First-principles data

compound, space group, case, theory, result, measured
orthorhombic Mn2B2Si, No. 65, -, r2SCAN+rVV10, D(E) averaged from about 0.2 eV below to about 0.2 eV above E_F 0.341 states/eV per atom, -
monoclinic CsTaOCl4, No. 5, -, SevenNet-0 (machine-learned potential), arithmetic mean of the Voigt and Reuss shear moduli 5.94 GPa; Hill-averaged Young's modulus 15.10 GPa; VRH Poisson's ratio 0.272; polycrystalline longitudinal sound velocity 2.224 km/s; S-wave velocity of the polycrystalline material 1.246 km/s; elastic Debye temperature θ_D 134.0 K, -
orthorhombic Cs4CuAu2Ag, No. 25, -, r2SCAN+SOC, D(E) averaged from about 0.4 eV below to about 0.4 eV above E_F 0.247 states/eV per atom, -
triclinic CdHgC4N4Se3S, No. 1, -, r2SCAN, E_f 0.2 eV/atom, -
orthorhombic In2GaAlP4, No. 25, at the lattice parameters of In2GaAlAs4, evGW0@r2SCAN, theoretical E_g^dir 1.433 eV, -
L12 MnNi3, Pm-3m, -1% uniaxial strain along [001], TM, D(E) averaged from about 0.2 eV below to about 0.2 eV above E_F 0.757 states/eV per atom; average Fermi velocity 3.254 10⁵ m/s; near-E_F spin polarization 9.82 %; largest on-site spin moment 3.296 μ_B; strain energy 0.571 meV per atom; uniaxial normal stress (compression negative) -1.393 GPa, "unstrained MnNi3 (Pm-3m): ordered moment = 3.18 μB (for Mn, ordered alloy, average Mn moment)"
trigonal InGa3P3Sb, No. 156, biaxially strained by +1.6% in the (11-20) plane, r2SCAN, strain energy 5.221 meV per atom; half-trace of the in-plane stress tensor (compression negative) 2.218 GPa, -
Pb2CdSnTe4, R3m, -, LDA, lowest Γ-point phonon frequency excluding acoustic modes (imaginary reported as negative) 43.97 cm-1, -